Relaxed structures from a DFT study of La on Zr's site next to Si on Hf's site in HfZrO4 (Pc)

They can include metastable forms and reference structures, such as a clean host or a free molecule. Learned potentials proposed many of the starting structures, and made any amorphous part.

A periodic cell (Hf23LaO96SiZr23, charge -1), relaxed in HSE06:
144
Lattice="-5.2703 -10.0914 5.0721 -5.2277 5.0457 -10.1443 5.2845 -5.0457 -10.1443" pbc="T T T"
Zr -0.121 -1.192 -17.752
O -1.375 -5.079 -16.473
O -1.407 0.147 -16.47
O -0.732 -2.25 -16.025
Hf -2.458 -6.279 -15.184
Hf 0.19 -3.823 -15.156
Hf -2.434 -1.192 -15.198
O -1.232 -4.819 -14
O -3.805 -5.28 -13.935
O -3.773 -0.187 -13.931
O -1.164 0.162 -13.948
O -1.977 -7.327 -13.471
O -4.582 -7.927 -13.421
O -4.46 -2.891 -13.44
O 0.752 -2.822 -13.41
O -1.859 -2.188 -13.435
La 0.043 -6.416 -12.656
Zr -5.391 -6.244 -12.672
Zr -2.698 -3.903 -12.685
Zr -0.117 -1.167 -12.662
Zr -2.749 1.188 -12.681
Zr -2.83 -8.887 -12.634
Zr 2.539 -3.798 -12.645
O -1.376 -9.9 -11.512
O -4.065 -10.254 -11.392
O -4.003 -5.259 -11.374
O 3.864 -4.87 -11.395
O -4.024 -0.182 -11.387
O -1.399 0.188 -11.402
O 1.34 -5.09 -11.301
O -1.408 -4.838 -11.319
O -3.331 -2.83 -10.953
O -3.364 -7.885 -10.862
O -5.986 -7.266 -10.904
O 1.902 -2.755 -10.891
O -5.96 -2.243 -10.916
O -0.687 -2.175 -10.909
O -3.349 2.19 -10.91
O -0.79 -7.308 -10.625
Hf -2.409 -11.23 -10.177
Hf 2.81 -6.216 -10.154
Hf -5.051 -3.895 -10.182
Hf -2.438 -1.186 -10.156
Hf -5.084 -8.897 -10.111
Hf 0.233 -8.926 -10.081
Hf -2.434 -6.205 -10.069
Hf 0.177 -3.841 -10.111
Hf -5.075 1.149 -10.12
O -3.793 -10.252 -8.883
O -1.164 -9.896 -8.897
O -6.406 -4.883 -8.921
O 4.075 -4.902 -8.879
O -1.176 0.192 -8.871
O 1.461 -5.241 -8.826
O -1.155 -4.878 -8.829
O -3.75 -0.175 -8.842
O -6.354 0.127 -8.834
O -3.806 -5.247 -8.74
O -4.49 -2.84 -8.537
O -1.805 -2.241 -8.482
O -1.895 -12.234 -8.375
O -7.133 -7.254 -8.374
O 3.369 -7.292 -8.4
O -4.489 2.24 -8.411
O -4.557 -7.894 -8.335
O 0.782 -7.918 -8.33
O 0.746 -2.858 -8.325
O -7.089 -2.219 -8.32
O -1.928 -7.205 -8.236
Zr -0.137 -11.267 -7.607
Zr 2.571 -8.961 -7.555
Zr -2.8 -8.888 -7.602
Zr -0.138 -6.25 -7.6
Zr -8.039 -3.857 -7.617
Zr 2.483 -3.862 -7.586
Zr -2.792 -3.77 -7.585
Zr -0.142 -1.177 -7.619
Zr -2.77 1.241 -7.595
Zr -5.433 -6.18 -7.537
Zr -5.223 -1.319 -7.463
O -6.896 -5.073 -6.495
O 1.214 -10.285 -6.315
O -4.035 -10.211 -6.325
O -1.409 -9.883 -6.339
O -9.388 -5.243 -6.31
O 1.178 -5.228 -6.303
O -1.525 -4.858 -6.28
O -3.409 -2.334 -6.322
O -4.095 0.027 -6.338
O -1.404 0.203 -6.331
O -4.343 -4.796 -6.113
O -0.741 -12.298 -5.851
O 1.946 -7.934 -5.795
O -3.397 -7.796 -5.833
O -5.982 -7.263 -5.792
O -0.669 -7.241 -5.778
O -8.653 -2.859 -5.841
O 1.907 -2.864 -5.788
O -5.967 -2.553 -5.754
O -0.734 -2.217 -5.841
O -3.348 2.296 -5.834
Hf 0.153 -13.968 -5.08
Hf -2.44 -11.244 -5.072
Hf -5.093 -8.91 -5.054
Hf 0.195 -8.93 -5.062
Hf -7.743 -6.246 -5.088
Hf 0.173 -3.859 -5.06
Hf -2.433 -1.134 -5.077
Hf -2.393 -6.273 -5.001
Si -5.218 -3.852 -5.018
O -6.233 -4.822 -4.072
O -4.304 -3.123 -3.852
O -3.699 -0.039 -3.854
O -3.815 -10.284 -3.806
O -1.177 -9.939 -3.809
O -9.041 -5.194 -3.801
O -1.135 -4.903 -3.767
O -1.13 0.195 -3.787
O -3.664 -5.506 -3.624
O -1.924 -12.291 -3.295
O -1.813 -7.336 -3.303
O -7.139 -7.153 -3.27
O 0.719 -2.86 -3.295
O -1.923 -2.21 -3.335
O -4.552 -7.977 -3.229
Zr -5.341 -6.22 -2.566
Zr -2.741 -3.968 -2.576
Zr -2.778 -8.932 -2.52
Zr -0.098 -6.287 -2.51
Zr -0.167 -1.196 -2.532
O -4.047 -10.287 -1.256
O -1.42 -9.942 -1.278
O -4.034 -5.199 -1.214
O -1.414 -4.905 -1.231
O -3.49 -2.736 -0.967
O -0.789 -2.251 -0.765
O -3.328 -7.903 -0.725
O -5.959 -7.216 -0.737
Hf -2.457 -11.273 0.013
Hf -5.079 -8.898 -0.008
Hf -2.403 -6.254 0.064
O -3.82 -10.269 1.268
O -3.777 -5.219 1.302
O -4.556 -7.871 1.76

A periodic cell (Hf23LaO96SiZr23, charge -1), relaxed in DD-r2SCAN (20.5% exact exchange):
144
Lattice="-5.2573 -10.0683 5.0593 -5.2122 5.0342 -10.1186 5.2723 -5.0342 -10.1186" pbc="T T T"
Zr -0.12 -1.182 -17.701
O -1.362 -5.056 -16.419
O -1.393 0.156 -16.42
O -0.728 -2.237 -15.968
Hf -2.427 -1.182 -15.153
Hf -2.45 -6.258 -15.139
Hf 0.188 -3.813 -15.111
O -1.234 -4.799 -13.957
O -3.802 -5.271 -13.895
O -3.772 -0.19 -13.892
O -1.169 0.173 -13.909
O -4.576 -7.918 -13.367
O -1.981 -7.295 -13.42
O -4.458 -2.892 -13.387
O 0.741 -2.821 -13.359
O -1.864 -2.169 -13.385
Zr -2.815 -8.87 -12.6
La 0.046 -6.402 -12.616
Zr -5.375 -6.225 -12.632
Zr -2.692 -3.892 -12.644
Zr 2.532 -3.785 -12.605
Zr -0.118 -1.159 -12.623
Zr -2.743 1.187 -12.642
O -1.36 -9.863 -11.466
O -4.043 -10.232 -11.356
O 3.859 -4.853 -11.358
O -4.007 -0.18 -11.35
O -1.389 0.196 -11.365
O -3.987 -5.246 -11.335
O 1.341 -5.075 -11.265
O -1.4 -4.82 -11.281
O -5.966 -7.242 -10.856
O -3.323 -2.822 -10.906
O -5.945 -2.232 -10.871
O -0.684 -2.162 -10.863
O -3.339 2.187 -10.864
O -3.348 -7.869 -10.818
O 1.897 -2.748 -10.841
O -0.78 -7.277 -10.567
Hf -2.406 -11.197 -10.141
Hf -5.07 -8.876 -10.081
Hf 2.801 -6.195 -10.12
Hf -5.041 -3.884 -10.148
Hf 0.174 -3.831 -10.078
Hf -2.433 -1.177 -10.124
Hf -5.062 1.148 -10.088
Hf 0.231 -8.906 -10.045
Hf -2.431 -6.186 -10.035
O -3.793 -10.233 -8.855
O -1.171 -9.861 -8.866
O -6.398 -4.86 -8.888
O 4.055 -4.878 -8.851
O 1.447 -5.232 -8.8
O -1.162 -4.854 -8.799
O -3.75 -0.179 -8.813
O -6.348 0.14 -8.805
O -1.183 0.204 -8.843
O -3.804 -5.238 -8.712
O -4.487 -2.839 -8.501
O 3.351 -7.26 -8.362
O -1.808 -2.223 -8.447
O -4.485 2.23 -8.375
O -1.899 -12.19 -8.335
O -4.555 -7.883 -8.299
O 0.771 -7.908 -8.286
O -7.122 -7.223 -8.334
O 0.736 -2.857 -8.286
O -7.079 -2.198 -8.281
O -1.934 -7.174 -8.196
Zr -0.136 -11.235 -7.579
Zr -2.792 -8.866 -7.577
Zr -0.14 -6.231 -7.574
Zr 2.476 -3.85 -7.56
Zr -8.017 -3.845 -7.589
Zr -2.786 -3.76 -7.559
Zr -0.144 -1.169 -7.591
Zr -2.764 1.242 -7.568
Zr 2.563 -8.935 -7.526
Zr -5.418 -6.164 -7.507
Zr -5.211 -1.309 -7.439
O -6.873 -5.052 -6.462
O 1.217 -10.26 -6.288
O -4.018 -10.187 -6.3
O -1.4 -9.852 -6.312
O -9.359 -5.229 -6.286
O 1.182 -5.215 -6.28
O -1.515 -4.84 -6.256
O -3.401 -2.326 -6.294
O -4.079 0.03 -6.313
O -1.396 0.208 -6.307
O -4.33 -4.782 -6.081
O -0.738 -12.262 -5.815
O 1.941 -7.914 -5.758
O -3.391 -7.775 -5.803
O -5.967 -7.238 -5.753
O -8.63 -2.851 -5.807
O 1.904 -2.858 -5.753
O -0.732 -2.205 -5.806
O -3.339 2.292 -5.799
O -0.668 -7.216 -5.743
O -5.954 -2.542 -5.724
Hf 0.15 -13.933 -5.059
Hf -2.437 -11.211 -5.051
Hf -7.727 -6.226 -5.067
Hf -2.431 -1.124 -5.057
Hf -5.082 -8.888 -5.033
Hf 0.192 -8.906 -5.04
Hf -2.393 -6.249 -4.983
Si -5.211 -3.84 -4.995
Hf 0.17 -3.85 -5.041
O -6.23 -4.794 -4.047
O -3.815 -10.262 -3.79
O -1.183 -9.905 -3.792
O -9.028 -5.185 -3.787
O -1.141 -4.881 -3.753
O -4.293 -3.119 -3.837
O -3.696 -0.037 -3.84
O -1.136 0.207 -3.77
O -3.664 -5.496 -3.608
O -1.928 -12.248 -3.269
O -1.818 -7.306 -3.282
O 0.706 -2.86 -3.271
O -1.93 -2.189 -3.307
O -4.551 -7.965 -3.203
O -7.132 -7.118 -3.241
Zr -2.734 -3.954 -2.561
Zr -2.771 -8.909 -2.505
Zr -0.101 -6.268 -2.497
Zr -5.329 -6.204 -2.548
Zr -0.168 -1.187 -2.518
O -1.413 -9.912 -1.264
O -4.032 -10.264 -1.242
O -4.016 -5.187 -1.198
O -1.406 -4.888 -1.221
O -3.482 -2.73 -0.945
O -3.321 -7.883 -0.704
O -5.945 -7.192 -0.713
O -0.789 -2.24 -0.745
Hf -2.453 -11.242 0.022
Hf -5.069 -8.877 0.001
Hf -2.401 -6.232 0.071
O -3.82 -10.248 1.272
O -3.778 -5.209 1.306
O -4.554 -7.858 1.773

A periodic cell (Hf23LaO96SiZr23, charge -1), relaxed in r2SCAN:
144
Lattice="-5.2808 -10.1022 5.078 -5.2348 5.0511 -10.1561 5.2962 -5.0511 -10.1561" pbc="T T T"
Zr -0.118 -1.186 -17.769
O -1.373 -5.074 -16.478
O -1.402 0.157 -16.478
O -0.73 -2.246 -16.026
Hf -2.461 -6.279 -15.198
Hf 0.189 -3.825 -15.167
Hf -2.437 -1.185 -15.211
O -1.234 -4.812 -14.009
O -1.169 0.176 -13.961
O -3.813 -5.291 -13.946
O -3.784 -0.194 -13.943
O -1.987 -7.316 -13.472
O -4.598 -7.945 -13.419
O -4.481 -2.906 -13.436
O 0.741 -2.834 -13.407
O -1.876 -2.173 -13.434
La 0.047 -6.42 -12.663
Zr -5.397 -6.246 -12.681
Zr -2.701 -3.905 -12.694
Zr 2.547 -3.797 -12.654
Zr -0.116 -1.162 -12.673
Zr -2.753 1.191 -12.693
Zr -2.824 -8.9 -12.649
O -1.368 -9.897 -11.505
O -4.064 -10.266 -11.396
O -4.005 -5.265 -11.374
O 3.872 -4.869 -11.396
O -4.027 -0.182 -11.389
O -1.397 0.198 -11.403
O 1.343 -5.093 -11.304
O -1.407 -4.837 -11.321
O -3.361 -7.893 -10.856
O -5.992 -7.269 -10.895
O -3.335 -2.83 -10.943
O 1.907 -2.755 -10.879
O -5.97 -2.242 -10.909
O -0.686 -2.172 -10.902
O -3.354 2.195 -10.904
O -0.783 -7.305 -10.608
Hf -2.415 -11.235 -10.183
Hf 2.815 -6.216 -10.16
Hf -5.061 -3.898 -10.188
Hf -2.442 -1.181 -10.164
Hf -5.09 -8.905 -10.121
Hf 0.234 -8.936 -10.084
Hf -2.439 -6.206 -10.075
Hf 0.176 -3.842 -10.117
Hf -5.084 1.151 -10.128
O -3.805 -10.271 -8.888
O -1.172 -9.892 -8.899
O -6.42 -4.875 -8.919
O 4.077 -4.892 -8.883
O -1.184 0.208 -8.875
O 1.459 -5.253 -8.831
O -1.161 -4.868 -8.832
O -3.761 -0.184 -8.845
O -6.368 0.142 -8.836
O -3.814 -5.261 -8.745
O -4.513 -2.853 -8.53
O -1.819 -2.228 -8.48
O -1.912 -12.229 -8.368
O 3.361 -7.282 -8.394
O -7.156 -7.246 -8.366
O -4.509 2.235 -8.408
O -4.578 -7.912 -8.331
O 0.771 -7.937 -8.317
O 0.735 -2.869 -8.317
O -7.114 -2.202 -8.316
O -1.944 -7.197 -8.229
Zr -0.136 -11.272 -7.611
Zr 2.576 -8.965 -7.556
Zr -2.804 -8.896 -7.609
Zr -0.139 -6.253 -7.604
Zr -8.052 -3.857 -7.62
Zr 2.489 -3.863 -7.59
Zr -2.797 -3.774 -7.589
Zr -0.144 -1.173 -7.621
Zr -2.776 1.245 -7.597
Zr -5.438 -6.184 -7.534
Zr -5.236 -1.311 -7.47
O -6.91 -5.073 -6.485
O 1.218 -10.295 -6.31
O -4.038 -10.221 -6.32
O -1.409 -9.883 -6.333
O -9.405 -5.247 -6.304
O 1.183 -5.233 -6.299
O -1.525 -4.856 -6.275
O -3.412 -2.334 -6.313
O -4.102 0.032 -6.334
O -1.405 0.21 -6.325
O -4.354 -4.797 -6.106
O -0.742 -12.305 -5.837
O 1.949 -7.938 -5.778
O -3.407 -7.797 -5.825
O -5.994 -7.265 -5.77
O -0.671 -7.243 -5.762
O -8.668 -2.859 -5.827
O 1.913 -2.865 -5.772
O -0.733 -2.214 -5.825
O -3.353 2.302 -5.817
O -5.983 -2.548 -5.748
Hf 0.151 -13.979 -5.079
Hf -2.446 -11.248 -5.073
Hf -5.104 -8.918 -5.053
Hf 0.194 -8.937 -5.062
Hf -7.765 -6.25 -5.086
Hf 0.172 -3.862 -5.062
Hf -2.44 -1.129 -5.075
Hf -2.401 -6.272 -5.004
Si -5.236 -3.851 -5.013
O -6.26 -4.809 -4.06
O -4.313 -3.125 -3.851
O -3.708 -0.038 -3.854
O -3.827 -10.3 -3.804
O -1.183 -9.937 -3.806
O -9.065 -5.205 -3.8
O -1.141 -4.895 -3.765
O -1.135 0.212 -3.782
O -3.678 -5.515 -3.626
O -1.939 -12.288 -3.283
O -1.829 -7.329 -3.293
O -7.168 -7.141 -3.252
O 0.706 -2.872 -3.284
O -1.94 -2.194 -3.319
O -4.574 -7.993 -3.215
Zr -5.353 -6.225 -2.561
Zr -2.746 -3.967 -2.573
Zr -2.782 -8.94 -2.516
Zr -0.1 -6.289 -2.508
Zr -0.167 -1.191 -2.53
O -1.422 -9.945 -1.265
O -4.053 -10.299 -1.243
O -4.038 -5.205 -1.203
O -1.415 -4.904 -1.221
O -3.494 -2.738 -0.945
O -3.335 -7.907 -0.705
O -5.971 -7.219 -0.714
O -0.791 -2.25 -0.745
Hf -2.463 -11.28 0.021
Hf -5.091 -8.907 -0.001
Hf -2.411 -6.254 0.068
O -3.831 -10.286 1.278
O -3.789 -5.228 1.309
O -4.578 -7.887 1.78
